* amorphous InGaZnO4 (cooled at 270 K/ps), H atom (neighbours Ga at 1.64 Å (which has 3 O), Zn at 1.86 Å (3 O); nearest O at 2.52 and 2.71 Å) at an O vacancy holding one H (charge +1; as H on metal; the missing O was bonded to 1 Ga and 3 Zn; nearest metals Ga at 1.8 Å, Zn at 2.1 Å, Zn at 2.3 Å, Zn at 2.8 Å and Zn at 2.9 Å): LAK on r²SCAN geometries (remark: such values missed their lab check, which had only other elements; a learned potential made the glass) ²H quadrupole coupling constant C_Q 0.062 MHz, quadrupole asymmetry parameter η 0.42
* amorphous In-Ga-Zn oxide (In:Ga:Zn = 10:1:1), H atom (of a hydroxyl; nearest O at 0.974 and 2.41 Å; its O has In at 2.29 Å (which has 6 O), In at 2.34 Å (6 O), In at 2.43 Å (6 O)) at interstitial H (charge +1; as a hydroxyl; nearest metals In at 2.6 Å, In at 2.7 Å, In at 2.7 Å, Ga at 2.9 Å and In at 3.0 Å): r²SCAN (remark: such values missed their lab check, which had only other elements; a learned potential made the glass) ²H quadrupole coupling constant C_Q 0.274 MHz, quadrupole asymmetry parameter η 0.05
* a-InGaZnO (In:Ga:Zn = 3:2:1), H atom (neighbours In at 1.79 Å (which has 4 O); nearest O at 2.69 and 2.86 Å) at an O vacancy holding one H (charge -1; as H on metal; the missing O was bonded to 2 In, 1 Ga and 1 Zn; nearest metals Ga at 2.1 Å, In at 2.1 Å, Zn at 2.4 Å, In at 2.5 Å and In at 3.6 Å): LAK on r²SCAN geometries (remark: such values missed their lab check, which had only other elements; a learned potential made the glass; metals trap two of the electrons, and in HSE06 such forms are almost never as stable as charge +1; includes a lasting rearrangement of the glass) ²H quadrupole coupling constant C_Q 0.056 MHz, quadrupole asymmetry parameter η 0.03
* amorphous In-Ga-Zn oxide (In:Ga:Zn = 4:2:3), H atom (neighbours In at 1.87 Å (which has 5 O), In at 1.91 Å (5 O); nearest O at 2.65 and 2.77 Å) at interstitial H (charge -1; as H on metal; nearest metals In at 1.9 Å, In at 1.9 Å, Zn at 3.5 Å, Zn at 3.5 Å and In at 3.6 Å): r²SCAN (remark: such values missed their lab check, which had only other elements; a learned potential made the glass; usually not the lowest form at this charge; includes a lasting rearrangement of the glass) ²H quadrupole coupling constant C_Q 0.068 MHz, quadrupole asymmetry parameter η 0.12
* amorphous In-Ga-Zn oxide (In:Ga:Zn = 2:1:1), H atom (of a hydroxyl; nearest O at 0.976 and 2.28 Å; its O has Ga at 1.96 Å (which has 4 O), Ga at 2.20 Å (5 O), In at 2.37 Å (5 O)) at interstitial H (charge -1; as a hydroxyl; nearest metals Ga at 2.5 Å, Ga at 2.6 Å, In at 2.8 Å, Ga at 3.1 Å and Ga at 3.1 Å): HSE06 on r²SCAN geometries (remark: such values missed their lab check, which had only other elements; a learned potential made the glass; it may ionize in a larger cell; metals trap two of the electrons, and in HSE06 such forms are almost never as stable as charge +1; includes a lasting rearrangement of the glass) ²H quadrupole coupling constant C_Q 0.271 MHz, quadrupole asymmetry parameter η 0.01
* a-InGaZnO (In:Ga:Zn = 2:3:1), H atom (neighbours Ga at 1.65 Å (which has 3 O), Ga at 1.75 Å (4 O); nearest O at 2.53 and 2.53 Å) at an O vacancy holding one H (charge -1; as H on metal; the missing O was bonded to 1 In and 2 Ga; nearest metals Ga at 1.6 Å, Ga at 2.2 Å, In at 2.5 Å, Ga at 2.7 Å and Ga at 3.5 Å): LAK on r²SCAN geometries (remark: such values missed their lab check, which had only other elements; a learned potential made the glass; it may ionize in a larger cell; metals trap two of the electrons, and in HSE06 such forms are almost never as stable as charge +1) ²H quadrupole coupling constant C_Q 0.103 MHz, quadrupole asymmetry parameter η 0.06
* a-InGaZnO (In:Ga:Zn = 3:1:2), H atom (of a hydroxyl; nearest O at 0.988 and 1.65 Å; its O has Ga at 1.92 Å (which has 5 O), Zn at 1.94 Å (5 O)) at an O vacancy holding two H (charge +2; as one H on metal and a hydroxyl; the missing O was bonded to 2 In and 1 Ga; nearest metals In at 2.1 Å, In at 2.4 Å, Ga at 2.4 Å, Ga at 3.2 Å and Zn at 3.5 Å): r²SCAN (remark: such values missed their lab check, which had only other elements; a learned potential made the glass) ²H quadrupole coupling constant C_Q 0.214 MHz, quadrupole asymmetry parameter η 0.02
* a-InGaZnO (In:Ga:Zn = 1:1:2), H atom (neighbours Zn at 1.67 Å (which has 3 O), Zn at 1.70 Å (4 O); nearest O at 2.74 and 2.75 Å) at an O vacancy holding one H (charge +1; as H on metal; the missing O was bonded to 1 In and 2 Zn; nearest metals Zn at 1.8 Å, Zn at 1.9 Å, In at 2.8 Å, Zn at 2.8 Å and Zn at 3.3 Å): LAK on r²SCAN geometries (remark: such values missed their lab check, which had only other elements; a learned potential made the glass; the sign means little, as η is near 1) ²H quadrupole coupling constant C_Q -0.043 MHz, quadrupole asymmetry parameter η 0.93
* a-InGaZnO (In:Ga:Zn = 1:3:2), H atom (neighbours Zn at 1.69 Å (which has 3 O), Zn at 2.06 Å (4 O); nearest O at 2.79 and 2.85 Å) at interstitial H (charge -1; as H on metal; nearest metals Zn at 1.7 Å, Zn at 2.1 Å, Ga at 2.5 Å, In at 3.2 Å and Zn at 3.4 Å): LAK on r²SCAN geometries (remark: such values missed their lab check, which had only other elements; a learned potential made the glass; usually not the lowest form at this charge) ²H quadrupole coupling constant C_Q 0.050 MHz, quadrupole asymmetry parameter η 0.16
* Ga<sub>2</sub>O<sub>3</sub> in the amorphous state, H atom (of a hydroxyl; nearest O at 0.967 and 2.70 Å; its O has Ga at 1.96 Å (which has 5 O), Ga at 2.12 Å (4 O)) at interstitial H (charge -1; as a hydroxyl; nearest metals Ga at 2.4 Å, Ga at 2.7 Å, Ga at 3.6 Å, Ga at 3.7 Å and Ga at 3.7 Å): r²SCAN (remark: such values missed their lab check, which had only other elements; a learned potential made the glass; metals trap two of the electrons, and in HSE06 such forms are almost never as stable as charge +1) ²H quadrupole coupling constant C_Q 0.307 MHz, quadrupole asymmetry parameter η 0.03
* In<sub>2</sub>O<sub>3</sub> in the amorphous state, H atom (neighbours In at 1.89 Å (which has 4 O), In at 1.91 Å (5 O); nearest O at 2.80 and 2.92 Å) at an O vacancy holding one H (charge +1; as H on metal; the missing O was bonded to 3 In; nearest metals In at 1.9 Å, In at 2.0 Å, In at 2.9 Å, In at 3.6 Å and In at 3.7 Å): LAK on r²SCAN geometries (remark: such values missed their lab check, which had only other elements; a learned potential made the glass) ²H quadrupole coupling constant C_Q 0.068 MHz, quadrupole asymmetry parameter η 0.16
* amorphous In-Ga oxide (In:Ga = 3:1), H atom (neighbours In at 1.83 Å (which has 4 O), In at 1.97 Å (4 O); nearest O at 2.40 and 2.46 Å) at interstitial H (charge -1; as H on metal; nearest metals In at 1.8 Å, In at 2.0 Å, Ga at 2.4 Å, In at 2.9 Å and In at 3.5 Å): HSE06 on r²SCAN geometries (remark: such values missed their lab check, which had only other elements; a learned potential made the glass; usually not the lowest form at this charge; includes a lasting rearrangement of the glass; the sign means little, as η is near 1) ²H quadrupole coupling constant C_Q 0.041 MHz, quadrupole asymmetry parameter η 0.88